At the r2SCAN+rVV10 level, the reaction Zn-O-H* + SiH(NMe2)3 → Zn-O-SiH(NMe2)2* + HNMe2 (next cycle's ligand exchange; following O-H* + ZnMe2 → O-ZnMe* + CH4 and then O-ZnMe* + H2O → O-Zn(OH)* + CH4; the grafted Zn is bonded to one O and one OH of the surface) on α-cristobalite SiO2(101) with 4.9 single silanols per nm² (1.63 nm² cell) (remark: the reference surface relaxed to a lower form; charges from the smooth valence density) shows a Bader charge on the reacting O atom in the transition state of -1.31 e, a Bader charge on the reacting H atom in the transition state of 0.52 e, a Bader charge on the reacting Si atom in the transition state of 2.93 e and a Bader charge on the reacting N atom in the transition state of -1.41 e.